Formula & Symmetry & Case & Functional & Ionization potential [eV] & experiment \\
\hline
actinium nitride (10-10) surface & P6$_3$mc & 3.7 Å slab & DFT (PBEsol) & 2.0 & - \\
quartz (silica) & P3$_1$21 & (0001) slab, 9.2 Å slab & PBE+D3 & 8.5 & SiO2 (amorphous): ionisation energy 9.4 eV \\
wurtzite GaSb & P63mc & (11-20) surface, 8.5 Å film & r2SCAN meta-GGA & 5.0 & GaSb (F-43m): ionisation energy 4.91 eV \\
Zn2CdS3 & Cmc21 & (100) surface, 17.8 Å film & r2SCAN meta-GGA & 6.5 & - \\